{"formula": "the gas-phase dissociative electron attachment e⁻ + W(NtBu)(NMe2) → W(NtBu) + NMe2⁻", "xc": "PBE0-D3(BJ)//ωB97X-D3(BJ)", "remark": "not checked against measurements; a ground state's spin is unsure", "thermochemical threshold energy at 0 K [eV]": 3.16}
{"formula": "bare silicon (001) wafer surface, 2×1 reconstructed", "case": "reaction SiH2Cl2(g) → SiHCl2* + H* (dissociative adsorption) at the two atoms of one dimer (bare Si and bare Si), 2.36 nm² surface cell", "xc": "transition-state theory on rev-vdW-DF2//r²SCAN+rVV10", "remark": "r2SCAN+rVV10 missed its lab check on barriers", "log10 of the rate of crossing the barrier in s⁻¹ (from the gas at 1 Torr, per free site, 400 °C)": 2.0, "log10 of the rate of crossing the barrier in s⁻¹ (from the gas at 1 Torr, per free site, 600 °C)": 1.9, "log10 of the rate of crossing the barrier in s⁻¹ (from the gas at 1 Torr, per free site, 800 °C)": 1.9, "log10 of the rate of crossing the barrier in s⁻¹ (from the gas at 1 Torr, per free site, 1000 °C)": 1.9, "log10 of the rate constant of crossing the barrier in s⁻¹ (from the adsorbed state, 400 °C)": 10.6, "log10 of the rate constant of crossing the barrier in s⁻¹ (from the adsorbed state, 600 °C)": 11.0}
{"formula": "amorphous InGaZnO4 with a low mass density of 4.75 g cm⁻³", "case": "O atom (bonded to 2 In and 1 Ga; 2.95 Å from the defect) at interstitial H (charge -1; as a hydroxyl; nearest metals Ga at 2.4 Å, Zn at 2.7 Å, In at 2.7 Å, In at 2.9 Å and Ga at 2.9 Å)", "xc": "HSE06 on r²SCAN geometries", "remark": "such values missed their lab check; a learned potential made the glass; it may ionize in a larger cell; metals trap two of the electrons, and in HSE06 such forms are almost never as stable as charge +1; the sign means little, as η is near 1", "quadrupole coupling C_Q of ¹⁷O [MHz]": -4.53}
{"formula": "InP:C (F-43m, N_C = 7.3×10²⁰ cm⁻³, 3.7% of P sites)", "case": "ordered neutral dopants, r2SCAN+rVV10 lattice parameters of the pristine host, spin-orbit coupling neglected", "xc": "r2SCAN meta-GGA", "remark": "the same calculation in HSE06 missed its lab check", "theoretical change in the band gap on doping (between the host-like band edges) [eV]": -0.146}
{"formula": "P on the Co sublattice at the coincidence-site interface of B20 CoSi(001) and O-terminated α-quartz SiO2(0001)", "case": "solute in place of Co, 2.1 Å away from the interface plane, areal density one solute per 1.54 nm², 8:7 cell matching, rotation angle 0°, SiO2 in-plane strains of 2.9% and 1.8%", "xc": "r2SCAN meta-GGA", "remark": "not checked against measurements; an idealized interface, with no sites tried inside the SiO2; the partner has distorted; the host has moments that may be an artifact; the interface was relaxed in a higher electronic state; the solute relaxes over 1 Å off that site", "segregation energy from a substitutional site in bulk CoSi (negative if bound) [eV]": -4.29}
{"formula": "amorphous In-Zn oxide (In:Zn = 1:2)", "case": "hydroxyl's O at interstitial H (charge +1)", "xc": "LAK ΔSCF on r²SCAN geometries", "remark": "a learned potential made the glass; without the cell's charged background, about 0.2 eV higher per unit of positive charge; some sites aren't minima in HSE06; some sites include a lasting rearrangement of the glass", "core-level O 1s binding-energy shift (relative to its element's mean in the defect-free film, mean over 8 sites) [eV]": 1.84, "core-level O 1s binding-energy shift (relative to its element's mean in the defect-free film, lowest of 8 sites) [eV]": 1.35, "core-level O 1s binding-energy shift (relative to its element's mean in the defect-free film, highest of 8 sites) [eV]": 2.52}
{"formula": "dissociation of adsorbed cyclo[CH2CH2CHCHCH] into adsorbed CpH and H on the Al/Co-terminated CoAl(110) surface", "xc": "rev-vdW-DF2", "remark": "not checked against measurements", "reaction energy (each species adsorbed separately) [eV]": -0.72}
{"formula": "gas-phase dissociative ionization e⁻ + ZnEt2 → ZnEt⁺ + C2H5 + 2 e⁻", "xc": "ωB97M-V//ωB97X-D3(BJ)", "remark": "not checked against measurements", "thermochemical threshold energy at 0 K [eV]": 9.78}
{"formula": "pristine TiN(100)", "case": "reaction pyridine → C5H4N* + H* (by C-H scission, on the surface's metal atoms), 1.16 nm² supercell", "xc": "r²SCAN+rVV10", "remark": "not checked against measurements; its electronic state is in doubt", "reaction energy (from the separated reactants to the adsorbed products) [eV]": -0.69}
{"formula": "gas-phase reaction Se(OiPr)2 + NH3 → Se(NH2)(OiPr) + iPrOH", "xc": "CCSD(T)//ωB97M-V", "remark": "not checked against measurements; the barrier from the reactants' complex may be much higher", "activation enthalpy at 298 K (one step, from separated reactants) [kJ/mol]": 142.5}
{"formula": "clean Si0.5Ge0.5(001)-(2×1) strained to Si (−2.0%)", "case": "reaction AsH3(g) → AsH2* + H* (dissociative adsorption) at the two atoms of one dimer (bare Si and bare Si), 2.36 nm² surface cell", "xc": "HSE06-D3(BJ)//r²SCAN+rVV10", "remark": "not checked against measurements; one random arrangement of the alloy", "adsorption energy before reaction (negative if bound) [eV]": -1.27, "reaction energy (from the separated reactants to the product) [eV]": -2.50}
{"formula": "gas-phase reaction Ta(NEt)(OiPr)3 → Ta(NEt)(OH)(OiPr)2 + propene", "xc": "PBE0-D3(BJ)", "remark": "not checked against measurements", "reaction enthalpy at 298 K [kJ/mol]": 81.5, "reaction entropy at 298 K and 1 bar [J/(mol K)]": 187}